{"compound": "K4Mo2O9", "space_group": "Cm, monoclinic", "method": "GW (G0W0 from r2SCAN)", "calculated band gap E_g [eV]": 6.47}
{"compound": "Bi2ZnTiO6", "space_group": "P1", "method": "G0W0 with spin-orbit coupling", "calculated band gap E_g [eV]": 4.55}